First-principles data

Formula  Symmetry  Theory  Formation energy [eV per atom]
WAsO₄  P1, no. 1  r2SCAN+rVV10  -1.88
NaZnBi₆  Amm2, no. 38  DFT-r2SCAN  0.00
Zn₃Ge₃N₄  I2₁2₁2₁, no. 24  DFT-r2SCAN  -0.20
CuReN₂  P6₃/mmc, no. 194  DFT-r2SCAN  -0.17